Simulation summary

compound; case; theory; result
intermediate in the gas-phase ligand-exchange reaction MoBr4 + BH3 → MoHBr3 + BH2Br; triplet, with both the old and the new bonds; ωB97X-V; "separation of the boron and bromine atoms between which the reaction forms a bond 2.03 Å; MBO of the B–Br bond that forms in the reaction 0.95"
ligand redistribution BBr3(g) + Al(CH3)3(g) → BBr2CH3(g) + Al(CH3)2Br(g); -; ωB97X-D3(BJ); "B–Br bond distance (reacting bond, first reactant) 1.89 Å; Mayer bond order in reactant 1 of the B–Br bond involved in the reaction 1.38; B Hirshfeld charge (first reactant) 0.09 e; reacting Al-C bond distance in reactant 2 1.96 Å; Mayer bond order (MBO) of the reactive Al–C bond in the second reactant 1.05; Hirshfeld partial charge on the Al atom of the second reactant 0.59 e"